Crystal; Symmetry; System; Functional; Theoretical VBM–CBM gap [eV]
MoYRa2O6; Fm-3m; under biaxial strain of +1.5% in the (001) plane, other dimensions fixed; HSE03+SOC; 0.0
In3Ga4PAs6; Cm; -; HISS; 1.4